Computed values

aluminum gallium selenide AlGaSe₄ (P1, #1)
functional: HSE06+D3(BJ)
highest phonon frequency at q = 0 for the cell used in the calculation: 444.4 1/cm
mixing energy relative to GaSe₂ and AlSe₂ in the P-1 structure: 1.053 meV/atom

Cd3S2Se (P31m)
functional: HSE06
calculated direct band gap: 1.927 eV